Calculated properties

formula & space group & case & functional & result \\
\hline
Hf2NbSnS8 & P2/m & - & rVV10 & volume 22.4 Å³ per atom \\
KNa2P & Fm-3m & (110) surface, 5.1 Å film & HSE & electron affinity 1.84 eV \\